At the r2SCAN+rVV10 level, the band of the bend of CH bonded to two C and Hf (mixed with the C-C stretch of CH bonded to two C and Hf; the 3rd highest in wavenumber of 5 such; 2 modes per cell) at the reacting site before the step O-H* + O-Hf(C5H5)(NMe2)2* → (O)2Hf(C5H5)(NMe2)* + HNMe2 (earlier: HfCp(NMe2)3 binds at O-H and loses NMe2 as HNMe2) on amorphous SiO₂ with 4.1 OH/nm² (1.5 nm² surface cell) (remark: not checked against measurements; one small patch, and a learned potential made the glass) shows an infrared intensity (per cell, field normal to the surface) of 8.1 km/mol. At the GGA-PBEsol level, the band of the rock of SbH2 bonded to Si (one mode per cell) at the reacting site after the step SbH3(g) → SbH2* + H* (at two bonded surface atoms (bare Si and bare Si)) on otherwise H-terminated Si(110) (1.3 nm² surface cell) (remark: not checked against measurements; the product may have lower forms; rough, from few k-points) shows an infrared intensity (per cell, summed over both in-plane directions) of 16 km/mol.